Computed values

Calculations on YAu9Zn3 intermetallic [C2/m] with DFT-r2SCAN yield an electronic DOS at the Fermi energy of 0.32 per eV per atom.